Calculations on an O atom (bonded to 4 Zn; 2.92 Å from the defect) at an O vacancy (charge +2; the missing O was bonded to 1 In, 1 Ga and 2 Zn; nearest metals Zn at 2.1 Å, Zn at 2.3 Å, In at 2.4 Å, Ga at 2.4 Å and Zn at 3.3 Å) in non-crystalline In–Ga–Zn oxide with [In]:[Ga]:[Zn] = 2:1:3 with LAK on r²SCAN geometries (remark: such values missed their lab check; a learned potential made the glass) yield a quadrupole coupling C_Q of ¹⁷O of -2.52 MHz.

Calculations on an O atom (bonded to 2 In, 1 Ga and 1 Zn at 1.88 to 2.51 Å) in amorphous In-Ga-Zn oxide (In:Ga:Zn = 2:3:1) (defect-free, quenched sample 4) with r2SCAN meta-GGA (remark: such values missed their lab check; a learned potential made the glass) yield a quadrupole coupling C_Q of ¹⁷O of -4.68 MHz and a field-gradient asymmetry η of 0.52.

With r2SCAN meta-GGA, we obtain for an O atom (bonded to 2 Ga and 2 Zn; to 2 Ga and 1 Zn without the defect; 3.88 Å from the defect) at interstitial H (charge +1; as a hydroxyl; nearest metals Ga at 2.3 Å, Zn at 2.4 Å, Zn at 2.5 Å, Zn at 2.7 Å and Ga at 2.9 Å) in non-crystalline In–Ga–Zn oxide with [In]:[Ga]:[Zn] = 1:3:2 (remark: such values missed their lab check; a learned potential made the glass; includes a lasting rearrangement of the glass) a quadrupole coupling C_Q of ¹⁷O of 2.20 MHz and a field-gradient asymmetry η of 0.42.

Calculations on an O atom (bonded to 2 In and 1 Zn at 1.90 to 2.08 Å) in non-crystalline In–Ga–Zn oxide with [In]:[Ga]:[Zn] = 2:1:2 (quenched, defect-free, sample ID 5) with HSE06 on r²SCAN geometries (remark: such values missed their lab check; a learned potential made the glass) yield a quadrupole coupling C_Q of ¹⁷O of 4.53 MHz.